Compound  Symmetry  System  Theory  Remark  WF [eV]
tetragonal intermetallic Zr4CoAg  P4/mcc  (101)-oriented surface, 8.3 Å slab  r2SCAN+rVV10  -  3.54
V3W3Cr2  -  (010) film, about 8 Å thick ({110} on the underlying tetragonal axes), with Nb for the outermost V  DFT (r2SCAN)  -  4.76
tetragonal strontium zinc germanide SrZn2Ge2  P4/nmm  (100)-oriented surface, 8.7 Å slab  hybrid DFT (HSE06)  -  3.80
orthorhombic intermetallic Pt5Cu2Ga  Pbam  (100)-oriented surface, 5.4 Å slab  DFT (r2SCAN)  -  5.09
monoclinic intermetallic Au3Ag2Zn2  C2/m  (001)-oriented surface, 6.3 Å slab  DFT (PBEsol)  -  4.80
orthorhombic intermetallic Zr2Sn  Pnma  (001)-oriented surface, 18.2 Å slab  r2SCAN+SOC  -  3.24
CaRuBN  P4/nmm  (100) surface, 3.6 Å film  HSEsol  -  2.87
OsO2Cl2  -  Os_Cl^{×} defect in a sheet, 20-atom supercell  DFT (LDA)  doubtful  6.54
RuNi4  Immm  (010) surface, 7.1 Å film  DFT (PBEsol)  -  5.10
orthorhombic hafnium zirconium iridium nitride Hf2ZrIrN  Cmcm  (110)-oriented surface, 12.4 Å slab  r2SCAN+rVV10+SOC  -  3.62
MgAgF4  P21/c  (001) surface, 5.4 Å film  TASK  -  6.88
MgZrRh  Pnma  (001) surface, 16.3 Å film  r2SCAN-L  -  3.45